| Compound | Case | Functional | Remark | Longitudinal sound speed along c at open circuit [km/s] |
|---|---|---|---|---|
| wurtzite Zn0.67Mg0.33O with In on 4.17% of the cation sites and compensating vacancies on 2.08% of the cation sites | stress-free, one quasi-random Zn29Mg16In2O48 cell | hybrid DFT (HSE06) | not checked against measurements | 6.13 |